Computed values

| crystal | symmetry | system | theory | remark | result |
|---|---|---|---|---|---|
| In$_2$GaAlO$_6$ | R3, No. 146 | strained +1.5% in shear between [11$\bar{2}$0] and [1$\bar{1}$00] | PBEsol | - | energy difference ΔE with respect to the unstrained lattice 0.693 meV atom⁻¹; shearing stress 1.362 GPa |
| SrBaZr2O6 | P4/mmm | +0.75% uniaxial strain along [100] | r2SCAN | - | energy difference ΔE with respect to the unstrained lattice 0.672 meV atom⁻¹; uniaxial normal stress (compression negative) 2.157 GPa |
| ZnSnAl$_4$O$_8$ | C2/m, No. 12 | +0.75% biaxial strain parallel to (001) | PBEsol | - | energy difference ΔE with respect to the unstrained lattice 0.922 meV atom⁻¹; direction-averaged in-plane stress σ$_{ip}$ (positive for tension) 2.087 GPa |
| Sn3Pb3Si2 | P3m1 | -1% uniaxial strain along [1-100] | PBE | - | energy difference ΔE with respect to the unstrained lattice 0.639 meV atom⁻¹; uniaxial normal stress (compression negative) -0.519 GPa |
| BaPb$_2$As$_2$O$_8$ | P1, No. 1 | +1% biaxial strain parallel to (010) | SevenNet-l3i5 (machine-learned potential) | - | energy difference ΔE with respect to the unstrained lattice 0.809 meV atom⁻¹; direction-averaged in-plane stress σ$_{ip}$ (positive for tension) 0.776 GPa |
| RbCuTiN$_2$ | P$\bar{4}$m2, No. 115 | (110) plane strained biaxially by +1.6%, remaining dimensions unchanged | PBEsol | - | energy difference ΔE with respect to the unstrained lattice 4.675 meV atom⁻¹; direction-averaged in-plane stress σ$_{ip}$ (positive for tension) 2.901 GPa |
| wurtzite zinc(II) selenide | - | (0001) plane strained biaxially by +3%, remaining dimensions unchanged | PET-MAD-S 1.6 (machine-learned potential) | - | energy difference ΔE with respect to the unstrained lattice 17.27 meV atom⁻¹; direction-averaged in-plane stress σ$_{ip}$ (positive for tension) 3.802 GPa |
| BST 50/50 | Amm2, No. 38 | uniaxially strained by -0.75% along [001] | PET-MAD-S 1.6 (machine-learned potential) | - | energy difference ΔE with respect to the unstrained lattice 0.250 meV atom⁻¹; uniaxial normal stress (compression negative) -0.931 GPa |
| BaCaNb2O6 | P4/mmm | -1% biaxial strain in the (001) plane | PET-OMat-S (machine-learned potential) | - | energy difference ΔE with respect to the unstrained lattice 3.238 meV atom⁻¹; direction-averaged in-plane stress σ$_{ip}$ (positive for tension) -3.829 GPa |
| Cu$_2$InGaO$_4$ | P$\bar{3}$m1, No. 164 | +1.2% biaxial strain parallel to (0001) | MACE-MPA-0+D3(BJ) (machine-learned potential) | - | energy difference ΔE with respect to the unstrained lattice 2.416 meV atom⁻¹; direction-averaged in-plane stress σ$_{ip}$ (positive for tension) 2.530 GPa |
| WMoN$_2$ | P3m1, No. 156 | +1.5% biaxial strain parallel to (10$\bar{1}$0) | PBE | - | energy difference ΔE with respect to the unstrained lattice 7.248 meV atom⁻¹; direction-averaged in-plane stress σ$_{ip}$ (positive for tension) 6.823 GPa |
| Hf$_2$ZrTiN$_4$ | Cm, No. 8 | +3% biaxial strain parallel to (010) | PBEsol | doubtful | energy difference ΔE with respect to the unstrained lattice 31.50 meV atom⁻¹ |
| In$_2$AsSb | P$\bar{4}$m2, No. 115 | -0.75% biaxial strain parallel to (100) | LDA | - | energy difference ΔE with respect to the unstrained lattice 1.019 meV atom⁻¹; direction-averaged in-plane stress σ$_{ip}$ (positive for tension) -0.730 GPa |
| PdNi | R$\bar{3}$m, No. 166 | (0001) plane strained biaxially by +1.5%, remaining dimensions unchanged | PBEsol | doubtful | energy difference ΔE with respect to the unstrained lattice 7.941 meV atom⁻¹ |
| CdZnSe$_2$ | P3m1, No. 156 | -0.5% biaxial strain parallel to (0001) | Stillinger-Weber (force field) | - | energy difference ΔE with respect to the unstrained lattice 0.509 meV atom⁻¹; direction-averaged in-plane stress σ$_{ip}$ (positive for tension) -0.657 GPa |
| alpha-trisilicon tetranitride | - | strained +1.8% in shear between [0001] and [1$\bar{1}$00] | SevenNet-0 (machine-learned potential) | - | energy difference ΔE with respect to the unstrained lattice 1.248 meV atom⁻¹; shearing stress 2.081 GPa |